Calculated properties

Within PET-OMat-S (machine-learned potential), NbMoCo$_{6}$ (P$\bar{6}$m2, hexagonal) (remark: without LO-TO splitting) is found to have a highest optical phonon frequency at Γ of 282 1/cm.
WO3 (P4/nmm) (+1.5% uniaxial strain along [001]) was studied in PW91 (remark: without LO-TO splitting), where its highest optical phonon frequency at Γ equals 1028 1/cm.